Calculated properties

a hexagonal wurtzite Ga0.67Sc0.33N(0001) slab between the Ta-terminated (111) surfaces of two TaN electrodes shorted together (8 cation planes thick, ordered alloy with zigzag chains of the rarer cation, rock-salt TaN strained to fit the film, single domain) was studied in r2SCAN+rVV10 (remark: this method missed its lab check; the electrode is strained by up to 6.5%; an interface reacted; includes any change in the interface's bonding), where its Φ_n(P away from electrode) − Φ_n(P toward electrode) equals 0.70 eV, its Δφ_Bn on switching P from pointing toward the electrode to pointing away from it, scaled to the thick-film limit equals 0.74 eV and its effective interfacial screening length equals 0.028 Å.
Within LDA on r2SCAN+rVV10 geometries, a shorted capacitor of polar (Pca21) Hf0.5Zr0.5O2 (001) between W(110) electrodes (8 cation planes thick, ordered alloy, bcc W strained to fit the film, single domain, polarization counted from cubic fluorite, with Si in place of all the outermost cations at its top interface, at the bottom electrode) (remark: the same calculation in r2SCAN+rVV10 missed its lab check; an interface reacted; includes any change in the interface's bonding) is found to have a Φ_n(P away from electrode) − Φ_n(P toward electrode) of -0.44 eV.
a tetragonal PbZr0.5Ti0.5O3(001) film (space group P4mm) between two short-circuited NbO2-terminated SrNbO3(001) electrodes (17 cation planes thick, ending in PbO, ordered alloy, cubic perovskite SrNbO3 strained to fit the film, abrupt single-domain model) was studied in r2SCAN+rVV10 (remark: this method missed its lab check; sensitive to spin; carriers spilled into the film in r2SCAN+rVV10, so barriers and fields reflect a pinned band edge, not the interface; includes any change in the interface's bonding), where its Φ_n(P away from electrode) − Φ_n(P toward electrode) equals 0.47 eV, its Δφ_Bn on switching P from pointing toward the electrode to pointing away from it, scaled to the thick-film limit equals 0.50 eV and its effective interfacial screening length equals 0.026 Å.
the short-circuited Mo(110)/Pca2_1-Hf0.5Zr0.5O2(001)/Mo(110) heterostructure (8 cation planes thick, ordered alloy, bcc Mo strained to fit the film, abrupt single-domain model, polarization counted from cubic fluorite, with 1/2 N added for each outermost cation at its top interface, at the bottom electrode) was studied in RPBE on r2SCAN+rVV10 geometries (remark: the same calculation in r2SCAN+rVV10 missed its lab check; includes any change in the interface's bonding), where its Φ_n(P away from electrode) − Φ_n(P toward electrode) equals 0.12 eV.